{"formula": "TiC", "sg": "Fm-3m", "case": "F migration by the interstitial mechanism, at rest F takes a site of C and pushes that atom out, under 1 bar each of HF and H2, as if the solution stayed dilute and no compound formed", "xc": "r2SCAN + harmonic transition-state theory", "remark": "not checked against measurements; one saddle of the network is mostly a move of host atoms, with an assumed prefactor; a lower path may have been missed", "log₁₀ of the permeability Φ (atoms m⁻¹ s⁻¹) at 100 °C": -69.8, "log₁₀ of the permeability Φ (atoms m⁻¹ s⁻¹) at 400 °C": -30.1, "log₁₀ of the permeability Φ (atoms m⁻¹ s⁻¹) at 800 °C": -11.6}
{"formula": "hexagonal V2AlC", "sg": "P63/mmc", "case": "migration of the Cl interstitial, direction of maximum diffusivity, lying in (001), in 1 bar HCl + 1 bar H2, extrapolated from the dilute limit ignoring compound formation", "xc": "PBEsol + harmonic transition-state theory on rescaled r2SCAN geometries and vibrations", "remark": "not checked against measurements; one saddle of the network is mostly a move of host atoms, with an assumed prefactor", "log₁₀ of the permeability Φ (atoms m⁻¹ s⁻¹) at 100 °C": -58.3, "log₁₀ of the permeability Φ (atoms m⁻¹ s⁻¹) at 400 °C": -24.8, "log₁₀ of the permeability Φ (atoms m⁻¹ s⁻¹) at 800 °C": -9.2}
{"formula": "RuO2", "sg": "P42/mnm", "case": "Ar migration by the interstitial mechanism, in the fastest direction, along [001], under 1 bar of Ar, as if the solution stayed dilute and no compound formed", "xc": "r2SCAN + harmonic transition-state theory", "remark": "not checked against measurements; run without spin, though r2SCAN would give the crystal moments; the small cell strains the interstitial, raising its energy; reaching this path from the most stable site may cost more", "log₁₀ of the permeability Φ (atoms m⁻¹ s⁻¹) at 100 °C": -112.7, "log₁₀ of the permeability Φ (atoms m⁻¹ s⁻¹) at 400 °C": -56.1, "log₁₀ of the permeability Φ (atoms m⁻¹ s⁻¹) at 800 °C": -29.8}
{"formula": "cubic Au", "sg": "Fm-3m", "case": "migration of the Cl interstitial, p(HCl) = p(H2) = 1 bar, assuming a dilute solution and no compound formation", "xc": "r2SCAN+rVV10 + harmonic transition-state theory on rescaled r2SCAN geometries and vibrations", "remark": "not checked against measurements; the small cell strains the interstitial, raising its energy; the small cell strains the saddle, raising its energy; the barrier differs much at the rougher settings that chose the path", "log₁₀ of the permeability Φ (atoms m⁻¹ s⁻¹) at 100 °C": -40.5, "log₁₀ of the permeability Φ (atoms m⁻¹ s⁻¹) at 400 °C": -14.4, "log₁₀ of the permeability Φ (atoms m⁻¹ s⁻¹) at 800 °C": -2.2}
{"formula": "hexagonal WC", "sg": "P-6m2", "case": "migration of the S interstitial, ground state S_C with the C atom pushed out, fast direction lying in (001), p(S2) = 1 bar, infinite dilution, compound formation suppressed", "xc": "RPBE + harmonic transition-state theory on rescaled r2SCAN geometries and vibrations", "remark": "not checked against measurements; the small cell strains the saddle, raising its energy; a lower path may have been missed", "log₁₀ of the permeability Φ (atoms m⁻¹ s⁻¹) at 100 °C": -111.1, "log₁₀ of the permeability Φ (atoms m⁻¹ s⁻¹) at 400 °C": -53.9, "log₁₀ of the permeability Φ (atoms m⁻¹ s⁻¹) at 800 °C": -27.3}
{"formula": "cubic Ag", "sg": "Fm-3m", "case": "migration of the Cl interstitial, at 1 bar Cl2, assuming a dilute solution and no compound formation", "xc": "r2SCAN + harmonic transition-state theory", "remark": "not checked against measurements", "log₁₀ of the permeability Φ (atoms m⁻¹ s⁻¹) at 100 °C": -13.9, "log₁₀ of the permeability Φ (atoms m⁻¹ s⁻¹) at 400 °C": 0.3, "log₁₀ of the permeability Φ (atoms m⁻¹ s⁻¹) at 800 °C": 6.9}
{"formula": "tetragonal Ru2Al3", "sg": "I4/mmm", "case": "migration of the B interstitial, direction of maximum diffusivity, lying in (001), in 1 bar B2H6 + 1 bar H2, extrapolated from the dilute limit ignoring compound formation", "xc": "r2SCAN+rVV10 + harmonic transition-state theory on rescaled r2SCAN geometries and vibrations", "remark": "not checked against measurements; beyond the dilute limit, so only a formal value", "log₁₀ of the permeability Φ (atoms m⁻¹ s⁻¹) at 400 °C": 7.2, "log₁₀ of the permeability Φ (atoms m⁻¹ s⁻¹) at 800 °C": 14.8}
{"formula": "cubic CoAl", "sg": "Pm-3m", "case": "migration of the P interstitial, at 1 bar P2, assuming a dilute solution and no compound formation", "xc": "r2SCAN + harmonic transition-state theory", "remark": "not checked against measurements; run without spin, though r2SCAN would give the crystal moments; the small cell strains the interstitial, raising its energy; the small cell strains the saddle, raising its energy", "log₁₀ of the permeability Φ (atoms m⁻¹ s⁻¹) at 100 °C": -58.2, "log₁₀ of the permeability Φ (atoms m⁻¹ s⁻¹) at 400 °C": -24.5, "log₁₀ of the permeability Φ (atoms m⁻¹ s⁻¹) at 800 °C": -8.8}
{"formula": "trigonal Ni2Al3", "sg": "P-3m1", "case": "migration of the Br interstitial, ground state Br_Ni with the Ni atom pushed out, fast direction lying in (001), p(Br2) = 1 bar, infinite dilution, compound formation suppressed", "xc": "RPBE + harmonic transition-state theory on rescaled r2SCAN geometries and vibrations", "remark": "not checked against measurements; the lowest interstitial has a host atom off its site, which may take a high barrier to reach; one saddle of the network is mostly a move of host atoms, with an assumed prefactor; reaching this path from the most stable site may cost more", "log₁₀ of the permeability Φ (atoms m⁻¹ s⁻¹) at 100 °C": -38.8, "log₁₀ of the permeability Φ (atoms m⁻¹ s⁻¹) at 400 °C": -13.7, "log₁₀ of the permeability Φ (atoms m⁻¹ s⁻¹) at 800 °C": -2.0}
{"formula": "tetragonal IrO2", "sg": "P42/mnm", "case": "migration of the S interstitial, kick-out configuration with S in place of O at the energy minimum, transport along the fastest axis [001], 1 bar S2 atmosphere, hypothetical dilute solution with no compound forming", "xc": "PBEsol + harmonic transition-state theory on rescaled r2SCAN geometries and vibrations", "remark": "not checked against measurements", "log₁₀ of the permeability Φ (atoms m⁻¹ s⁻¹) at 100 °C": -43.6, "log₁₀ of the permeability Φ (atoms m⁻¹ s⁻¹) at 400 °C": -16.5, "log₁₀ of the permeability Φ (atoms m⁻¹ s⁻¹) at 800 °C": -3.9}
{"formula": "cubic Mo3Si", "sg": "Pm-3n", "case": "migration of the B interstitial, p(B2H6) = p(H2) = 1 bar, assuming a dilute solution and no compound formation", "xc": "r2SCAN+rVV10 + harmonic transition-state theory on rescaled r2SCAN geometries and vibrations", "remark": "not checked against measurements", "log₁₀ of the permeability Φ (atoms m⁻¹ s⁻¹) at 100 °C": -21.9, "log₁₀ of the permeability Φ (atoms m⁻¹ s⁻¹) at 400 °C": 0.3, "log₁₀ of the permeability Φ (atoms m⁻¹ s⁻¹) at 800 °C": 10.7}
{"formula": "orthorhombic NiSi", "sg": "Pnma", "case": "migration of the P interstitial, kick-out configuration with P in place of Si at the energy minimum, transport along the fastest axis [010], 1 bar P2 atmosphere, hypothetical dilute solution with no compound forming", "xc": "r2SCAN + harmonic transition-state theory", "remark": "not checked against measurements; the lowest interstitial has a host atom off its site, which may take a high barrier to reach; in the undisturbed crystal it would dissolve less, bind to vacancies much more strongly and perhaps move faster; one saddle of the network is mostly a move of host atoms, with an assumed prefactor; reaching this path from the most stable site may cost more", "log₁₀ of the permeability Φ (atoms m⁻¹ s⁻¹) at 100 °C": -29.7, "log₁₀ of the permeability Φ (atoms m⁻¹ s⁻¹) at 400 °C": -8.9, "log₁₀ of the permeability Φ (atoms m⁻¹ s⁻¹) at 800 °C": 0.9}
{"formula": "orthorhombic TiSi2", "sg": "Cmcm", "case": "migration of the B interstitial, kick-out path with B replacing lattice Si, fastest axis [001], B2H6 and H2 partial pressures of 1 bar each, dilute limit, compound formation neglected", "xc": "r2SCAN + harmonic transition-state theory", "remark": "not checked against measurements; one hop wasn't confirmed by a DFT saddle, so a barrier may be higher; reaching this path from the most stable site may cost more", "log₁₀ of the permeability Φ (atoms m⁻¹ s⁻¹) at 100 °C": -21.6, "log₁₀ of the permeability Φ (atoms m⁻¹ s⁻¹) at 400 °C": 0.2, "log₁₀ of the permeability Φ (atoms m⁻¹ s⁻¹) at 800 °C": 10.4}
{"formula": "Ni3Si", "sg": "Pm-3m", "case": "Ar migration by the interstitial mechanism, at rest Ar takes a site of Si and pushes that atom out, under 1 bar of Ar, as if the solution stayed dilute and no compound formed", "xc": "r2SCAN+rVV10 + harmonic transition-state theory on rescaled r2SCAN geometries and vibrations", "remark": "not checked against measurements; the lowest interstitial has a host atom off its site, which may take a high barrier to reach; in the undisturbed crystal it would dissolve less, bind to vacancies more strongly and perhaps move faster; the small cell strains the interstitial, raising its energy; the small cell strains the saddle, raising its energy; reaching this path from the most stable site may cost more", "log₁₀ of the permeability Φ (atoms m⁻¹ s⁻¹) at 100 °C": -154.6, "log₁₀ of the permeability Φ (atoms m⁻¹ s⁻¹) at 400 °C": -78.9, "log₁₀ of the permeability Φ (atoms m⁻¹ s⁻¹) at 800 °C": -43.7}
{"formula": "orthorhombic Ni2Si", "sg": "Pnma", "case": "migration of the He interstitial, fast axis [010], p(He) = 1 bar, dilute-limit approximation, compound formation neglected", "xc": "RPBE + harmonic transition-state theory on rescaled r2SCAN geometries and vibrations", "remark": "not checked against measurements; an unconverged hop may be higher", "log₁₀ of the permeability Φ (atoms m⁻¹ s⁻¹) at 100 °C": -51.6, "log₁₀ of the permeability Φ (atoms m⁻¹ s⁻¹) at 400 °C": -21.5, "log₁₀ of the permeability Φ (atoms m⁻¹ s⁻¹) at 800 °C": -7.4}
{"formula": "tetragonal TiAlN2", "sg": "I41/amd", "case": "migration of the B interstitial, in-plane (001) diffusion, fastest direction, B kicking out N, 1 bar B2H6 / 1 bar H2, dilute-solution limit without compound formation", "xc": "PBEsol + harmonic transition-state theory on rescaled r2SCAN geometries and vibrations", "remark": "not checked against measurements", "log₁₀ of the permeability Φ (atoms m⁻¹ s⁻¹) at 100 °C": -54.8, "log₁₀ of the permeability Φ (atoms m⁻¹ s⁻¹) at 400 °C": -18.0, "log₁₀ of the permeability Φ (atoms m⁻¹ s⁻¹) at 800 °C": -0.8}
{"formula": "orthorhombic Mo2C", "sg": "Pbcn", "case": "migration of the F interstitial, along the fastest direction [001], p(F2) = 1 bar, assuming a dilute solution and no compound formation", "xc": "PBEsol + harmonic transition-state theory on rescaled r2SCAN geometries and vibrations", "remark": "not checked against measurements", "log₁₀ of the permeability Φ (atoms m⁻¹ s⁻¹) at 100 °C": 1.5, "log₁₀ of the permeability Φ (atoms m⁻¹ s⁻¹) at 400 °C": 8.7, "log₁₀ of the permeability Φ (atoms m⁻¹ s⁻¹) at 800 °C": 12.1}
{"formula": "trigonal V2N", "sg": "P-31m", "case": "migration of the O interstitial, direction of maximum diffusivity, lying in (001), in 1 bar H2O + 1 bar H2, extrapolated from the dilute limit ignoring compound formation", "xc": "r2SCAN + harmonic transition-state theory", "remark": "not checked against measurements; one saddle of the network is mostly a move of host atoms, with an assumed prefactor; beyond the dilute limit, so only a formal value", "log₁₀ of the permeability Φ (atoms m⁻¹ s⁻¹) at 100 °C": -0.2, "log₁₀ of the permeability Φ (atoms m⁻¹ s⁻¹) at 400 °C": 8.7, "log₁₀ of the permeability Φ (atoms m⁻¹ s⁻¹) at 800 °C": 13.0}
{"formula": "tetragonal Ti2N", "sg": "P42/mnm", "case": "migration of the Cl interstitial, in its stable configuration Cl displaces N and occupies its site, along [001], where diffusion is fastest, HCl and H2 partial pressures of 1 bar each, dilute limit assumed, compound formation neglected", "xc": "PBEsol + harmonic transition-state theory on rescaled r2SCAN geometries and vibrations", "remark": "not checked against measurements; the lowest interstitial has a host atom off its site, which may take a high barrier to reach; in the undisturbed crystal it would dissolve less, bind to vacancies more strongly and perhaps move faster; one saddle of the network is mostly a move of host atoms, with an assumed prefactor; reaching this path from the most stable site may cost more", "log₁₀ of the permeability Φ (atoms m⁻¹ s⁻¹) at 100 °C": -18.6, "log₁₀ of the permeability Φ (atoms m⁻¹ s⁻¹) at 400 °C": -2.9, "log₁₀ of the permeability Φ (atoms m⁻¹ s⁻¹) at 800 °C": 4.4}
{"formula": "cubic W", "sg": "Pm-3n", "case": "migration of the Br interstitial, at 1 bar Br2, assuming a dilute solution and no compound formation", "xc": "r2SCAN + harmonic transition-state theory", "remark": "not checked against measurements; the small cell strains the saddle, raising its energy", "log₁₀ of the permeability Φ (atoms m⁻¹ s⁻¹) at 100 °C": -117.9, "log₁₀ of the permeability Φ (atoms m⁻¹ s⁻¹) at 400 °C": -57.7, "log₁₀ of the permeability Φ (atoms m⁻¹ s⁻¹) at 800 °C": -29.7}
{"formula": "cubic Pd", "sg": "Fm-3m", "case": "migration of the He interstitial, helium pressure of 1 bar, dilute limit assumed, ignoring compound formation", "xc": "RPBE + harmonic transition-state theory on rescaled r2SCAN geometries and vibrations", "remark": "not checked against measurements; run without spin, though r2SCAN would give the crystal moments; rough, as the barrier is comparable to kT", "log₁₀ of the permeability Φ (atoms m⁻¹ s⁻¹) at 100 °C": -35.8, "log₁₀ of the permeability Φ (atoms m⁻¹ s⁻¹) at 400 °C": -12.6, "log₁₀ of the permeability Φ (atoms m⁻¹ s⁻¹) at 800 °C": -1.9}